Calculated properties

According to r²SCAN with HSE06 band edges, Hf2Ga3 on BeTe(001) (remark: this method failed its lab check) has a Schottky barrier height for electrons of 1.71 eV and a Schottky barrier height for holes of 0.70 eV.
According to r²SCAN+rVV10 with HSE06 band edges, SrGeTeO6(11-22) covered by Cs(111) (remark: this method failed a lab check: a barrier's change between two metals on one substrate) has a Schottky barrier height for electrons of 0.41 eV and a Schottky barrier height for holes of 4.84 eV.
At the r²SCAN with HSE06 band edges level, the GaN(000-1)–MgPd interface (remark: this method failed its lab check) shows a Schottky barrier height for electrons of 0.76 eV and a Schottky barrier height for holes of 2.39 eV.
According to r²SCAN with HSE06 band edges, the GaN(000-1)–ScRh3 interface (remark: this method failed its lab check) has a Schottky barrier height for electrons of -0.07 eV and a Schottky barrier height for holes of 3.22 eV.
According to r²SCAN with HSE06 band edges, Sr5Si3 on β-Ga2O3(100) (remark: this method failed its lab check) has a Schottky barrier height for electrons of 0.12 eV and a Schottky barrier height for holes of 4.07 eV.
At the r²SCAN+rVV10 with HSE06 band edges level, the Ru(0001)/phosphorene monolayer contact (remark: the sheet didn't stay whole; this method failed a lab check: a barrier's change between two contacts, against spectra) shows a Schottky barrier height for electrons of 0.574 eV and a Schottky barrier height for holes of 0.943 eV.
At the r²SCAN+rVV10 with HSE06 band edges level, GeS2(001) covered by Bi(0001) (remark: this method failed a lab check: a barrier's change between two metals on one substrate) shows a Schottky barrier height for electrons of 0.52 eV and a Schottky barrier height for holes of 2.94 eV.
According to r²SCAN with HSE06 band edges, the InGaP2(001)–V3Sn interface (remark: this method failed its lab check) has a Schottky barrier height for electrons of 0.94 eV and a Schottky barrier height for holes of 0.80 eV.